DFT results

LDA+SOC gives NaLiTa₂S₄ in P3̄m1 (-1.5% biaxial strain in the (0001) plane, other dimensions held) an elastic strain energy of 6.093 meV per atom and an average in-plane stress (tensile positive) of -4.256 GPa.
GGA-PBEsol predicts that Ga₄AlP₄Sb in Imm2 (-3% biaxial strain in the (001) plane, other dimensions held) has an elastic strain energy of 22.79 meV per atom and an average in-plane stress (tensile positive) of -6.002 GPa.
GGA-PBEsol predicts that calcium hexafluorotitanate in Fm3̄m (+2% uniaxial strain along [110]) has an elastic strain energy of 0.759 meV per atom and a uniaxial stress (tension positive) of 0.715 GPa.
GGA-PBEsol gives tetragonal lead titanate in P4mm (+4.5% biaxial strain in the (110) plane) an elastic strain energy of 27.26 meV per atom and an average in-plane stress (tensile positive) of 7.205 GPa.
DFT-LDA gives In₃Ga₂AsSb₄ in R3m (-0.75% uniaxial strain along [0001]) an elastic strain energy of 0.440 meV per atom and a uniaxial stress (tension positive) of -0.638 GPa.
r²SCAN predicts that cesium silver bismuth chloride double perovskite in Fm3̄m (-2.4% biaxial strain in the (001) plane) has an elastic strain energy of 6.524 meV per atom and an average in-plane stress (tensile positive) of -1.495 GPa.
r²SCAN gives Na₂PbHgCl₆ in R3 (+1.5% uniaxial strain along [1-100]) an elastic strain energy of 0.359 meV per atom and a uniaxial stress (tension positive) of 0.286 GPa.
GGA-PBEsol gives rock-salt indium arsenide (-4.5% uniaxial strain along [110]) (remark: doubtful) an elastic strain energy of 11.17 meV per atom.
MACE-MPA-0 (machine-learned potential) gives L12 TiIr₃ (+2% biaxial strain in the (111) plane, other dimensions held) an elastic strain energy of 25.58 meV per atom and an average in-plane stress (tensile positive) of 13.22 GPa.
r2SCAN+D3(BJ)-ATM gives In₃GaAl₂N₆ in P3m1 (+1.2% biaxial strain in the (0001) plane) an elastic strain energy of 3.710 meV per atom and an average in-plane stress (tensile positive) of 3.740 GPa.
GFN1-xTB (tight binding) predicts that Sn2Ge4SiC in Fmm2 (+0.8% uniaxial strain along [001]) has an elastic strain energy of 0.281 meV per atom and a uniaxial stress (tension positive) of 0.498 GPa.
EAM (force field) gives Ti₂CuAl₃ in R3̄m (+2.25% biaxial strain in the (11-20) plane, other dimensions held) (remark: doubtful: it relaxed to a cell whose proportions differ from the given one's by over 8%) an elastic strain energy of 5.822 meV per atom and an average in-plane stress (tensile positive) of 2.605 GPa.
r2SCAN+D3(BJ) predicts that InGa5P3Sb3 in P3m1 (-1% biaxial strain in the (11-20) plane) has an elastic strain energy of 2.254 meV per atom and an average in-plane stress (tensile positive) of -1.451 GPa.
WC predicts that Ga₃PAs₂ in I4̄m2 (-1.2% biaxial strain in the (001) plane) has an elastic strain energy of 2.472 meV per atom and an average in-plane stress (tensile positive) of -1.506 GPa.
PET-MAD-S 1.6 (machine-learned potential) predicts that Zn₂Hg₂SeTe₃ in P3m1 (-1.6% biaxial strain in the (10-10) plane) has an elastic strain energy of 3.639 meV per atom and an average in-plane stress (tensile positive) of -1.230 GPa.
HSEsol predicts that AgAl4 in R-3m (+1% uniaxial strain along [11-20]) has an elastic strain energy of 0.933 meV per atom and a uniaxial stress (tension positive) of 1.695 GPa.